{"compound": "orthorhombic La2PdSi3", "space_group": "No. 69", "method": "r²SCAN", "mean interband ε2 from 800 to 2500 nm": 20}
{"compound": "cubic HfFeRuSn", "space_group": "No. 216", "method": "r²SCAN", "net moment [μB per atom]": 0.00}
{"compound": "orthorhombic CaCu2Ga5", "space_group": "No. 71", "method": "r²SCAN", "nearest neighbours (Cu–Ga) [Å]": 2.39, "nearest neighbours (Ca–Cu) [Å]": 3.16}
{"compound": "monoclinic AmV(PO4)2", "space_group": "No. 12", "method": "r2SCAN+U", "nearest neighbours (P–O) [Å]": 1.51, "nearest neighbours (V–O) [Å]": 1.92, "nearest neighbours (Am–O) [Å]": 2.42}